Compound, Symmetry, Case, Functional, V/N [Å³/atom]
Mg2Zn2STe3, Pmm2, -, PBEsol0+SOC, 27.7
orthorhombic MnCoNi4, "Pmm2, No. 25", at 20 gigapascals, r2SCAN, 10.2